ZnAg4Pd5 [P4/mmm], neutral palladium vacancy (V_Pd) (site 3 of 3), relative to the pure elements, supercell of 40 atoms; DFT (r2SCAN); energy of formation: 1.20 eV
VTaO4 [C2/m], neutral Ta interstitial, 36-atom cell; r²SCAN+D3(BJ)-ATM; cell spin magnetic moment: 17 μ_B; largest local magnetic moment (spin contribution): 2.201 μ_B
SnGa2Au2Sr [P-3m1], (11-20)-oriented surface, slab thickness = 6.8 Å; DFT (r2SCAN); DOS within ~0.2 eV of EF: 0.404 states/eV per atom
BaPtNiAl5 [Imm2], (100) surface, 6.2 Å film; mBEEF; DOS within ~0.2 eV of EF: 0.579 states/eV per atom
CrVTaC2 [R3m]; hybrid DFT (HSE06); DOS within ~0.2 eV of EF: 0.548 states/eV per atom
TeAsCl [P6_3mc], two-dimensional crystal, thickness 1 layer; HSE06+D3(BJ); calculated electronic band gap: 2.35 eV
CuHf6Te2 [P-62m], (10-10)-oriented surface, slab thickness = 19.5 Å; r²SCAN+D3(BJ)-ATM; calculated electronic band gap: 0.00 eV
Ga2InAlP3Sb [Pm]; DFT (r2SCAN); volume per atom: 23.6 Å3/atom